First-principles data

Ca$_{8}$PtAg$_{2}$ (C2/m) was studied in r²SCAN, where its unscreened Drude plasma energy equals 3.09 eV, its minimum unscreened ħω_p over polarizations equals 2.98 eV, its lowest-energy plasmon equals 9.74 eV, its localized surface plasmon resonance quality factor −ε$_{1}$/ε$_{2}$ at 633 nm equals 1.1, its absorptance averaged over the solar spectrum in the opaque limit equals 34 % and its daylight transmission at 10 nm thickness equals 51 %. Within r2SCAN+rVV10, BiSn4Te7 (P-3m1) is found to have an unscreened Drude plasma energy of 2.41 eV, a minimum unscreened ħω_p over polarizations of 1.89 eV, a lowest-energy plasmon of 15.59 eV, an absorptance averaged over the solar spectrum in the opaque limit of 46 %, a daylight transmission at 10 nm thickness of 15 % and a spectral width of the indefinite-permittivity range of 0.00 eV. Within r²SCAN, Zr$_{12}$AgIn$_{3}$ (P4/mmm) is found to have an unscreened Drude plasma energy of 3.09 eV, a minimum unscreened ħω_p over polarizations of 3.00 eV, a lowest-energy plasmon of 15.75 eV, a localized surface plasmon resonance quality factor −ε$_{1}$/ε$_{2}$ at 633 nm of 0.32, an absorptance averaged over the solar spectrum in the opaque limit of 37 % and a daylight transmission at 10 nm thickness of 24 %. Sc$_{2}$Mg$_{2}$Rh (I4/mmm) was studied in r²SCAN, where its unscreened Drude plasma energy equals 3.98 eV, its minimum unscreened ħω_p over polarizations equals 2.99 eV, its lowest-energy plasmon equals 11.63 eV, its localized surface plasmon resonance quality factor −ε$_{1}$/ε$_{2}$ at 633 nm equals 0.36, its absorptance averaged over the solar spectrum in the opaque limit equals 39 % and its daylight transmission at 10 nm thickness equals 30 %. Within r²SCAN, MgNiRh$_{2}$C (P4/mmm) is found to have an unscreened Drude plasma energy of 2.08 eV, a minimum unscreened ħω_p over polarizations of 1.92 eV, a lowest-energy plasmon of 16.25 eV, a localized surface plasmon resonance quality factor −ε$_{1}$/ε$_{2}$ at 633 nm of 0.24, an absorptance averaged over the solar spectrum in the opaque limit of 41 % and a daylight transmission at 10 nm thickness of 24 %. SrIn3Ga (I4mm) was studied in r²SCAN, where its unscreened Drude plasma energy equals 4.30 eV, its minimum unscreened ħω_p over polarizations equals 2.82 eV, its lowest-energy plasmon equals 11.32 eV, its localized surface plasmon resonance quality factor −ε$_{1}$/ε$_{2}$ at 633 nm equals 0.02, its absorptance averaged over the solar spectrum in the opaque limit equals 36 % and its daylight transmission at 10 nm thickness equals 14 %. Cs2Ag2Br5 (P4/mmm) was studied in r2SCAN+rVV10, where its unscreened Drude plasma energy equals 2.20 eV, its minimum unscreened ħω_p over polarizations equals 0.15 eV, its lowest-energy plasmon equals 1.73 eV, its width of the transparent region above the plasmon frequency equals 0.00 eV, its absorptance averaged over the solar spectrum in the opaque limit equals 79 % and its daylight transmission at 10 nm thickness equals 95 %. Within r²SCAN, La$_{2}$Rh$_{4}$AlSi$_{3}$ (P$\bar{4}$m2) is found to have an unscreened Drude plasma energy of 3.83 eV, a minimum unscreened ħω_p over polarizations of 2.43 eV, a lowest-energy plasmon of 15.33 eV, a localized surface plasmon resonance quality factor −ε$_{1}$/ε$_{2}$ at 633 nm of 0.13, an absorptance averaged over the solar spectrum in the opaque limit of 42 % and a daylight transmission at 10 nm thickness of 33 %. NiPt3Cu12 (P4/mmm) was studied in r²SCAN, where its unscreened Drude plasma energy equals 6.24 eV, its localized surface plasmon resonance quality factor −ε$_{1}$/ε$_{2}$ at 633 nm equals 0.58, its absorptance averaged over the solar spectrum in the opaque limit equals 32 %, its daylight transmission at 10 nm thickness equals 26 %, its spectral width of the indefinite-permittivity range equals 0.00 eV and its average imaginary part of the interband relative permittivity (800–2500 nm) equals 29. Within r²SCAN, Zr$_{2}$AuGa (P4/mmm) is found to have an unscreened Drude plasma energy of 5.03 eV, a minimum unscreened ħω_p over polarizations of 3.74 eV, a lowest-energy plasmon of 14.80 eV, a localized surface plasmon resonance quality factor −ε$_{1}$/ε$_{2}$ at 633 nm of 0.29, an absorptance averaged over the solar spectrum in the opaque limit of 40 % and a daylight transmission at 10 nm thickness of 36 %. Within r²SCAN, Cu$_{3}$GeSeS$_{3}$ (Cm) is found to have an unscreened Drude plasma energy of 2.90 eV, a minimum unscreened ħω_p over polarizations of 2.77 eV, a lowest-energy plasmon of 1.28 eV, a width of the transparent region above the plasmon frequency of 0.00 eV, an absorptance averaged over the solar spectrum in the opaque limit of 69 % and a daylight transmission at 10 nm thickness of 62 %. Within r²SCAN, ZrOs$_{2}$ (P6$_{3}$/mmc) is found to have an unscreened Drude plasma energy of 3.05 eV, a minimum unscreened ħω_p over polarizations of 2.69 eV, a lowest-energy plasmon of 16.67 eV, a localized surface plasmon resonance quality factor −ε$_{1}$/ε$_{2}$ at 633 nm of 0.10, an absorptance averaged over the solar spectrum in the opaque limit of 35 % and a daylight transmission at 10 nm thickness of 13 %. YPt$_{2}$In$_{5}$ (Immm) was studied in r²SCAN, where its unscreened Drude plasma energy equals 4.43 eV, its minimum unscreened ħω_p over polarizations equals 3.96 eV, its lowest-energy plasmon equals 12.56 eV, its localized surface plasmon resonance quality factor −ε$_{1}$/ε$_{2}$ at 633 nm equals 0.10, its absorptance averaged over the solar spectrum in the opaque limit equals 37 % and its daylight transmission at 10 nm thickness equals 15 %. Within r²SCAN, Au7Zn (Fm-3m) is found to have an unscreened Drude plasma energy of 7.68 eV, a localized surface plasmon resonance quality factor −ε$_{1}$/ε$_{2}$ at 633 nm of 3.2, an absorptance averaged over the solar spectrum in the opaque limit of 22 %, a daylight transmission at 10 nm thickness of 55 % and an average imaginary part of the interband relative permittivity (800–2500 nm) of 23. Within r²SCAN, TbCd$_{2}$ (P6/mmm) is found to have an unscreened Drude plasma energy of 5.17 eV, a minimum unscreened ħω_p over polarizations of 4.50 eV, a lowest-energy plasmon of 7.35 eV, a localized surface plasmon resonance quality factor −ε$_{1}$/ε$_{2}$ at 633 nm of 0.59, an absorptance averaged over the solar spectrum in the opaque limit of 42 % and a daylight transmission at 10 nm thickness of 43 %. Within r²SCAN, LiNb$_{2}$O$_{5}$ (Cmcm) is found to have an unscreened Drude plasma energy of 1.90 eV, a minimum unscreened ħω_p over polarizations of 0.25 eV, a lowest-energy plasmon of 2.17 eV, a width of the transparent region above the plasmon frequency of 2.83 eV, an absorptance averaged over the solar spectrum in the opaque limit of 64 % and a daylight transmission at 10 nm thickness of 96 %. Within r²SCAN, HoIrSi$_{3}$ (I4mm) is found to have an unscreened Drude plasma energy of 4.25 eV, a minimum unscreened ħω_p over polarizations of 4.20 eV, a lowest-energy plasmon of 18.98 eV, an absorptance averaged over the solar spectrum in the opaque limit of 44 %, a daylight transmission at 10 nm thickness of 21 % and a spectral width of the indefinite-permittivity range of 0.00 eV. NiAl (R-3) was studied in r²SCAN, where its unscreened Drude plasma energy equals 2.53 eV, its minimum unscreened ħω_p over polarizations equals 2.20 eV, its lowest-energy plasmon equals 18.99 eV, its absorptance averaged over the solar spectrum in the opaque limit equals 45 %, its daylight transmission at 10 nm thickness equals 28 % and its spectral width of the indefinite-permittivity range equals 0.00 eV. SrMgZn (P21/c) was studied in r²SCAN, where its unscreened Drude plasma energy equals 3.27 eV, its minimum unscreened ħω_p over polarizations equals 2.68 eV, its lowest-energy plasmon equals 9.77 eV, its localized surface plasmon resonance quality factor −ε$_{1}$/ε$_{2}$ at 633 nm equals 1.3, its absorptance averaged over the solar spectrum in the opaque limit equals 27 % and its daylight transmission at 10 nm thickness equals 39 %. Within r²SCAN, Ag$_{2}$Zn$_{3}$Al$_{7}$ (P2/m) is found to have an unscreened Drude plasma energy of 7.08 eV, a minimum unscreened ħω_p over polarizations of 6.19 eV, a lowest-energy plasmon of 13.58 eV, a localized surface plasmon resonance quality factor −ε$_{1}$/ε$_{2}$ at 633 nm of 1.2, an absorptance averaged over the solar spectrum in the opaque limit of 17 % and a daylight transmission at 10 nm thickness of 10 %. Within r²SCAN, Y$_{6}$BSe$_{3}$S$_{2}$ (C2/m) is found to have an unscreened Drude plasma energy of 4.02 eV, a minimum unscreened ħω_p over polarizations of 3.40 eV, a lowest-energy plasmon of 17.00 eV, an absorptance averaged over the solar spectrum in the opaque limit of 59 %, a daylight transmission at 10 nm thickness of 63 % and a spectral width of the indefinite-permittivity range of 0.00 eV. CaSi$_{2}$ (P6$_{3}$mc) was studied in r²SCAN, where its unscreened Drude plasma energy equals 2.27 eV, its minimum unscreened ħω_p over polarizations equals 2.17 eV, its lowest-energy plasmon equals 0.58 eV, its interband transition threshold equals 0.98 eV, its width of the transparent region above the plasmon frequency equals 0.40 eV and its absorptance averaged over the solar spectrum in the opaque limit equals 61 %. MgIrP (Pnma) was studied in r²SCAN, where its unscreened Drude plasma energy equals 3.47 eV, its minimum unscreened ħω_p over polarizations equals 2.80 eV, its lowest-energy plasmon equals 21.11 eV, its absorptance averaged over the solar spectrum in the opaque limit equals 54 %, its daylight transmission at 10 nm thickness equals 36 % and its spectral width of the indefinite-permittivity range equals 0.00 eV. Ca$_{4}$Zn$_{3}$Ga (R$\bar{3}$m) was studied in r²SCAN, where its unscreened Drude plasma energy equals 5.70 eV, its lowest-energy plasmon equals 11.87 eV, its localized surface plasmon resonance quality factor −ε$_{1}$/ε$_{2}$ at 633 nm equals 0.47, its absorptance averaged over the solar spectrum in the opaque limit equals 32 %, its daylight transmission at 10 nm thickness equals 36 % and its spectral width of the indefinite-permittivity range equals 0.00 eV.